Calculated properties

## a-HfO₂ (6.7 OH/nm²), 1,2-ethanedithiol adsorbed, 10 Pa gas pressure, 1.19 nm² cell
transition-state theory on optB88-vdW//r²SCAN+rVV10 results
remark: not checked against measurements; one patch of a glass that a learned potential made
log10 θ_mol,eq (fractional, non-reactive) at 250 °C: -1.8

## model SiOCH: methylated a-SiO₂, 2.8 Si-CH₃ nm⁻², 1.4 OH nm⁻², (tert-butylimido)tris(dimethylamido)tantalum adsorbed, 10 Pa gas pressure, 1.45 nm² cell
transition-state theory on rev-vdW-DF2//r²SCAN+rVV10 results
remark: not checked against measurements; one patch of a glass that a learned potential made; the slab may have a lower form
log10 θ_mol,eq (fractional, non-reactive) at 250 °C: -10.7